Simulation summary

At the ωB97M-V/SMD//B3LYP-D4 level, Si–H bond scission by HF(aq) in the SiH(GeH3)F–H cluster model of SiGe (plus 3 explicit H2O, etchant conc. 1 M, proceeding associatively) (remark: this method missed its lab check) shows a Gibbs free energy barrier at 25 °C (largest rise from the reactants or any preceding minimum) of 63.3 kJ/mol, a common logarithm of the transition-state theory (TST) rate per bond per second in 1 molar etchant at 25 °C of 1.7 and a log10 of the dilute-limit bimolecular TST rate constant per bond in M⁻¹ s⁻¹ at 25 °C of 1.7.
According to LC-ωPBE-D3(BJ)/SMD//B3LYP-D4, water attack on cluster-modeled GeO2 (GeCl3-OGeH3) with Ge-O bond rupture in aqueous solution (extra explicit H2O: 3, medium: pure water, mechanism: associative) (remark: this method missed its lab check; the vibrations don't confirm a saddle) has a Gibbs free energy barrier at 25 °C (largest rise from the reactants or any preceding minimum) of 43.7 kJ/mol and a log10 k (Eyring, per bond, k in s⁻¹, 25 °C, pure water) of 5.1.
According to LC-ωPBE-D3(BJ)/SMD//B3LYP-D4, Zr-O bond breaking by HF2⁻(aq) in ZrO2 modeled as a ZrF3-OZr(OH)3 cluster (1 M etchant, 3 more waters treated explicitly, bond from the metal to the incoming group forms first) (remark: this method missed its lab check; the metal has fewer neighbors than in many solids, so may react far more easily than its film; the metal may hold too few waters; ωB97M-V's barriers on metals are below measured ones; forms with a further bridge, which can be much lower, were left out) has a Gibbs free energy barrier at 25 °C (largest rise from the reactants or any preceding minimum) of 51.5 kJ/mol and a common logarithm of the transition-state theory (TST) rate per bond per second in 1 molar etchant at 25 °C of 3.8.
At the ωB97M-V/SMD//B3LYP-D4 level, the reaction of Si(GeH3)(OH)2–GeH3 (model compound for SiGe) with HF and the H3O⁺ ion that cleaves the Si–Ge linkage in water (associative route in 1 M pre-associated etchant with 3 extra explicit solvent waters) (remark: this method missed its lab check; ωB97M-V's barriers for Ge and SiGe are far above those from measured etch rates) shows a Gibbs free energy barrier at 25 °C (largest rise from the reactants or any preceding minimum) of 69.8 kJ/mol and a decadic logarithm of the Eyring–Polanyi rate per bond in s⁻¹ at 25 °C with the pre-formed etchant complex at 1 mol dm⁻³ of 0.6.
At the r2SCAN-D4/SMD//B3LYP-D4 level, the reaction in water of the OH⁻ anion with the silicon nitride model compound Si(OH)3-NH2 to break the Si–N bond (1 further explicit water, etchant at 1 mol/L, associative path) (remark: this method missed its lab check; with so few waters the separated reactants lie too high, so the etchant seems too reactive; ωB97M-V's Si-N barriers are far below those from measured etch rates) shows a Gibbs free energy barrier at 25 °C (largest rise from the reactants or any preceding minimum) of 47.9 kJ/mol and a common logarithm of the transition-state theory (TST) rate per bond per second in 1 molar etchant at 25 °C of 4.4.
According to r2SCAN-D4/SMD//B3LYP-D4, the aqueous oxidation of the Si-H bond of Si(OSiH3)(SiH3)(OH)-H (a cluster model of silicon with oxygen) by peracetic acid (3 more waters included explicitly, 1 mol dm⁻³ etchant, oxidation proceeds stepwise) (remark: this method missed its lab check) has a Gibbs free energy barrier at 25 °C (largest rise from the reactants or any preceding minimum) of 49.2 kJ/mol and a common logarithm of the transition-state theory (TST) rate per bond per second in 1 molar etchant at 25 °C of 4.2.
According to ωB97M-V/C-PCM//B3LYP-D4, Si-C bond breaking in the Si(CH2SiH3)(OH)2-CH2SiH3 model cluster for SiC or SiCO (etch species: HF2⁻, solvent: water) (plus 3 explicit H2O, etchant conc. 1 M, proceeding associatively) (remark: this method missed its lab check) has a Gibbs free energy barrier at 25 °C (largest rise from the reactants or any preceding minimum) of 145.6 kJ/mol and a common logarithm of the transition-state theory (TST) rate per bond per second in 1 molar etchant at 25 °C of -12.7.
At the ωB97M-V/SMD//B3LYP-D4 level, ethylenediamine-assisted hydrolysis of the Si–O bond in SiF3-OSiH3 (SiO2 cluster model) in aqueous solution (microsolvated by 3 additional waters, etchant at 1 mol L⁻¹, second alternative to the lowest-energy path found, associative mechanism) (remark: this method missed its lab check; rough, as a constrained structure stands in for a saddle) shows a Gibbs free energy barrier at 25 °C (largest rise from the reactants or any preceding minimum) of 58.3 kJ/mol.
At the ωB97M-V/SMD//B3LYP-D4 level, the aqueous cleavage of the Si-C bond of Si(OSiH3)(OH)2-CH3 (a cluster model of a low-k organosilicate) by F⁻ (3 further explicit waters, etchant at 1 mol/L, associative path) (remark: this method missed its lab check) shows a Gibbs free energy barrier at 25 °C (largest rise from the reactants or any preceding minimum) of 164.2 kJ/mol, a common logarithm of the transition-state theory (TST) rate per bond per second in 1 molar etchant at 25 °C of -16.0 and a log10 of the dilute-limit bimolecular TST rate constant per bond in M⁻¹ s⁻¹ at 25 °C of -16.0.
According to PBE0-D3(BJ)/SMD//B3LYP-D4, the Si-O bond-breaking reaction of the SiON model cluster Si(NH2)3-OSiH3 by acid hydrolysis with H3O⁺ as the aqueous etchant (plus 3 explicit H2O, etchant conc. 1 M, proceeding associatively) (remark: this method missed its lab check; probably overstates the barrier, as another protonated group would leave first) has a Gibbs free energy barrier at 25 °C (largest rise from the reactants or any preceding minimum) of 102.3 kJ/mol and a common logarithm of the transition-state theory (TST) rate per bond per second in 1 molar etchant at 25 °C of -5.1.
At the ωB97M-V/SMD//B3LYP-D4 level, the Si–O bond-breaking reaction of the SiO2 model cluster SiF3-OSiH3 with HO2⁻ (O–O bond retained) in water (with 3 extra explicit water molecules and 1 M etchant, via an associative route other than the lowest route identified) (remark: this method missed its lab check; rough, as a constrained structure stands in for a saddle) shows a Gibbs free energy barrier at 25 °C (largest rise from the reactants or any preceding minimum) of 64.1 kJ/mol.
At the PBE0-D3(BJ)/SMD//B3LYP-D4 level, Hf-O bond breaking by OH⁻(aq) in HfO2 modeled as a Hf(OH)3-OHf(OH)3 cluster (1 M etchant, +3 explicit H2O, hydrolytic cleavage) (remark: this method missed its lab check; the metal has fewer neighbors than in many solids, so may react far more easily than its film; the metal may hold too few waters; ωB97M-V's barriers on metals are below measured ones; forms with a further bridge, which can be much lower, were left out) shows a Gibbs free energy barrier at 25 °C (largest rise from the reactants or any preceding minimum) of 48.6 kJ/mol and a common logarithm of the transition-state theory (TST) rate per bond per second in 1 molar etchant at 25 °C of 4.3.
At the r2SCAN-D4/SMD//B3LYP-D4 level, the aqueous B(OH)2-NHSiH3 + F⁻ reaction (B–N cleavage, SiBN cluster model) (plus 3 explicit H2O, etchant conc. 1 M, proceeding associatively) (remark: this method missed its lab check) shows a Gibbs free energy barrier at 25 °C (largest rise from the reactants or any preceding minimum) of 59.7 kJ/mol and a common logarithm of the transition-state theory (TST) rate per bond per second in 1 molar etchant at 25 °C of 2.3.
At the PBE0-D3(BJ)/SMD//B3LYP-D4 level, the aqueous cleavage of the Si-O bond of Si(OH)2(O⁻)-OSiH3 (a cluster model of SiO2 in an alkali) by water (helped by H3PO4) (with 3 extra explicit water molecules and 1 M etchant, via an associative route other than the lowest route identified) (remark: this method missed its lab check) shows a Gibbs free energy barrier at 25 °C (largest rise from the reactants or any preceding minimum) of 68.5 kJ/mol.
According to ωB97M-V/SMD//B3LYP-D4, acidic Si–C hydrolysis (cluster: Si(OH)2F-CH3, model for: low-k SiCOH, etchant: aq. H3O⁺) (microsolvated by 3 extra waters, 1 mol/L etchant, direct reaction without forming an adduct, not the most favorable path found) (remark: this method missed its lab check; probably too high, as the hydronium must stay beside the bond) has a Gibbs free energy barrier at 25 °C (largest rise from the reactants or any preceding minimum) of 197.2 kJ/mol.
At the PBE0-D3(BJ)/SMD//B3LYP-D4 level, the H3O⁺-assisted cleavage of the Si–N bond of Si(NH2)2(OH)-NHSiH3 (a Si3N4 model cluster) by H3PO4 in water (associative route in 1 M pre-associated etchant with 3 extra explicit solvent waters) (remark: this method missed its lab check; probably overstates the barrier, as another protonated group would leave first; ωB97M-V's Si-N barriers are far below those from measured etch rates) shows a Gibbs free energy barrier at 25 °C (largest rise from the reactants or any preceding minimum) of 50.1 kJ/mol and a decadic logarithm of the Eyring–Polanyi rate per bond in s⁻¹ at 25 °C with the pre-formed etchant complex at 1 mol dm⁻³ of 4.0.
According to r2SCAN-D4/SMD//B3LYP-D4, the aqueous cleavage of the Si-O bond of Si(OH)-O at a corner of the prism Si6O9, on the edge between its two triangles, whose other corners bear H (a cluster model of SiO2) by water (helped by H3PO4) (plus 3 explicit H2O, etchant conc. 1 M, proceeding associatively) (remark: this method missed its lab check) has a Gibbs free energy barrier at 25 °C (largest rise from the reactants or any preceding minimum) of 85.8 kJ/mol and a common logarithm of the transition-state theory (TST) rate per bond per second in 1 molar etchant at 25 °C of -2.2.
At the PBE0-D3(BJ)/SMD//B3LYP-D4 level, the aqueous oxidation of the Si-Ge bond of Si(GeH3)(OH)2-GeH3 (a cluster model of SiGe) by H2SO5 (3 further explicit waters, etchant at 1 mol/L, its parts already together, one-step oxidation) (remark: this method missed its lab check; a structure keeps a stray imaginary mode; ωB97M-V's barriers for Ge and SiGe are far above those from measured etch rates) shows a Gibbs free energy barrier at 25 °C (largest rise from the reactants or any preceding minimum) of 78.8 kJ/mol and a decadic logarithm of the Eyring–Polanyi rate per bond in s⁻¹ at 25 °C with the pre-formed etchant complex at 1 mol dm⁻³ of -1.0.
According to ωB97M-V/C-PCM//B3LYP-D4, the reaction of H3O⁺(aq) with the SiCN model cluster Si(NH2)3-CH2SiH3 that hydrolyzes the Si–C bond (plus 3 explicit H2O, etchant conc. 1 M, proceeding associatively) (remark: this method missed its lab check; probably overstates the barrier, as another protonated group would leave first) has a Gibbs free energy barrier at 25 °C (largest rise from the reactants or any preceding minimum) of 149.1 kJ/mol and a common logarithm of the transition-state theory (TST) rate per bond per second in 1 molar etchant at 25 °C of -13.3.
According to LC-ωPBE-D3(BJ)/SMD//B3LYP-D4, Si-Ge bond breaking by HF2⁻(aq) in SiGe modeled as a Si(SiH3)2(OH)-GeH3 cluster (plus 3 explicit H2O, etchant conc. 1 M, proceeding associatively) (remark: this method missed its lab check; rough, as its top isn't a saddle; ωB97M-V's barriers for Ge and SiGe are far above those from measured etch rates) has a Gibbs free energy barrier at 25 °C (largest rise from the reactants or any preceding minimum) of 86.5 kJ/mol and a common logarithm of the transition-state theory (TST) rate per bond per second in 1 molar etchant at 25 °C of -2.4.
At the PBE0-D3(BJ)/SMD//B3LYP-D4 level, the aqueous cleavage of the Ga-O bond of Ga(OH)2(H2O)-OIn(OH)2(H2O) (a cluster model of an oxide of In, Ga, Zn or Sn, such as IGZO or ITO) by H2O2 (keeping its O-O bond) (1 M etchant, 3 more waters treated explicitly, bond from the metal to the incoming group forms first) (remark: this method missed its lab check; the metal has fewer neighbors than in many solids, so may react far more easily than its film; the metal may hold too few waters; ωB97M-V's barriers on metals are below measured ones; forms with a further bridge, which can be much lower, were left out) shows a Gibbs free energy barrier at 25 °C (largest rise from the reactants or any preceding minimum) of 44.8 kJ/mol and a common logarithm of the transition-state theory (TST) rate per bond per second in 1 molar etchant at 25 °C of 4.9.
According to r2SCAN-D4/SMD//B3LYP-D4, the aqueous cleavage of the Si-O bond of Si(OH)3-OTi(OH)3 (a cluster model of a silicate of Ti) by HF with H3O⁺ (3 further explicit waters, etchant at 1 mol/L, its parts already together, an alternative to the lowest path found, associative path) (remark: this method missed its lab check; the metal has fewer neighbors than in many solids, so may react far more easily than its film; the metal may hold too few waters; forms with a further bridge, which can be much lower, were left out) has a Gibbs free energy barrier at 25 °C (largest rise from the reactants or any preceding minimum) of 37.5 kJ/mol.
At the PBE0-D3(BJ)/SMD//B3LYP-D4 level, Si–Si bond rupture on H₂O attack in aqueous medium (silicon represented by the cluster Si(OH)F2–SiH3) (extra explicit H2O: 3, medium: pure water, mechanism: associative) (remark: this method missed its lab check) shows a Gibbs free energy barrier at 25 °C (largest rise from the reactants or any preceding minimum) of 90.3 kJ/mol and a log10 k (Eyring, per bond, k in s⁻¹, 25 °C, pure water) of -3.0.
According to ωB97M-V/SMD//B3LYP-D4, H3PO4-promoted Si–N hydrolysis of the silicon nitride model cluster Si(NH2)3-NHSiH3 in water (with 3 extra explicit water molecules and 1 M etchant, via an associative route other than the lowest route identified) (remark: this method missed its lab check; ωB97M-V's Si-N barriers are far below those from measured etch rates) has a Gibbs free energy barrier at 25 °C (largest rise from the reactants or any preceding minimum) of 82.5 kJ/mol.
At the ωB97M-V/SMD//B3LYP-D4 level, the aqueous cleavage of the Si-O bond of Si(OH)3-OTi(OH)3 (a cluster model of a silicate of Ti) by H3PO4 (3 further explicit waters, etchant at 1 mol/L, an alternative to the lowest path found, associative path) (remark: this method missed its lab check; the metal has fewer neighbors than in many solids, so may react far more easily than its film; the metal may hold too few waters; forms with a further bridge, which can be much lower, were left out) shows a Gibbs free energy barrier at 25 °C (largest rise from the reactants or any preceding minimum) of 77.8 kJ/mol.
According to PBE0-D3(BJ)/SMD//B3LYP-D4, the aqueous cleavage of the Si-N bond of Si(NH2)F2-N(SiH3)2 (a cluster model of silicon nitride) by OH⁻ (3 further explicit waters, etchant at 1 mol/L, an alternative to the lowest path found, associative path) (remark: this method missed its lab check; ωB97M-V's Si-N barriers are far below those from measured etch rates) has a Gibbs free energy barrier at 25 °C (largest rise from the reactants or any preceding minimum) of 66.2 kJ/mol.
At the ωB97M-V/C-PCM//B3LYP-D4 level, the aqueous cleavage of the Si-H bond of Si(SiH3)3-H (a cluster model of silicon) by two HF (extra explicit H2O: 3, etchant: 1 mol/L, preassociated, pathway: direct, no adduct) (remark: this method missed its lab check) shows a Gibbs free energy barrier at 25 °C (largest rise from the reactants or any preceding minimum) of 114.1 kJ/mol and a decadic logarithm of the Eyring–Polanyi rate per bond in s⁻¹ at 25 °C with the pre-formed etchant complex at 1 mol dm⁻³ of -7.2.
According to LC-ωPBE-D3(BJ)/SMD//B3LYP-D4, the aqueous cleavage of the Si-O bond of SiF2-O in the ring SiF2O(SiH2O)4 (a cluster model of SiO2) by acid hydrolysis with H3O⁺ (3 further explicit waters, etchant at 1 mol/L, associative path) (remark: this method missed its lab check; probably too high, as the hydronium must stay beside the bond) has a Gibbs free energy barrier at 25 °C (largest rise from the reactants or any preceding minimum) of 78.8 kJ/mol and a common logarithm of the transition-state theory (TST) rate per bond per second in 1 molar etchant at 25 °C of -1.0.
According to ωB97M-V/SMD//B3LYP-D4, the wet chemical oxidation of the Si-Ge bond in SiGe (cluster model SiH(GeH3)(SiH3)-GeH3) by aqueous H2O2 (3 additional explicit water molecules, 1 M etchant, single-step oxidation, alternative to the lowest pathway found) (remark: this method missed its lab check; ωB97M-V's barriers for Ge and SiGe are far above those from measured etch rates) has a Gibbs free energy barrier at 25 °C (largest rise from the reactants or any preceding minimum) of 149.3 kJ/mol.
According to LC-ωPBE-D3(BJ)/SMD//B3LYP-D4, aqueous Si–N cleavage in a silicon nitride cluster model (ring Si(OH)2NH(SiH2NH), site Si(OH)2-NH, etching species OH⁻) (microsolvated by 3 extra waters, 1 mol/L etchant, direct reaction without forming an adduct, not the most favorable path found) (remark: this method missed its lab check; ωB97M-V's Si-N barriers are far below those from measured etch rates) has a Gibbs free energy barrier at 25 °C (largest rise from the reactants or any preceding minimum) of 53.6 kJ/mol.
At the LC-ωPBE-D3(BJ)/SMD//B3LYP-D4 level, the aqueous cleavage of the B-N bond of B(NH2)(OH)-NHB(NH2)2 (a cluster model of boron nitride) by HF with H3O⁺ (associative route in 1 M pre-associated etchant with 3 extra explicit solvent waters) (remark: this method missed its lab check; probably overstates the barrier, as another protonated group would leave first; rough, as its top isn't a saddle) shows a Gibbs free energy barrier at 25 °C (largest rise from the reactants or any preceding minimum) of 75.7 kJ/mol and a decadic logarithm of the Eyring–Polanyi rate per bond in s⁻¹ at 25 °C with the pre-formed etchant complex at 1 mol dm⁻³ of -0.5.
At the LC-ωPBE-D3(BJ)/SMD//B3LYP-D4 level, the wet-etch reaction in which aqueous HF2⁻ breaks the Ge-Ge bond of germanium modeled as a Ge(GeH3)2F-GeH3 cluster (microsolvated by 3 extra waters, 1 mol/L etchant, direct reaction without forming an adduct, not the most favorable path found) (remark: this method missed its lab check; ωB97M-V's barriers for Ge and SiGe are far above those from measured etch rates) shows a Gibbs free energy barrier at 25 °C (largest rise from the reactants or any preceding minimum) of 155.2 kJ/mol.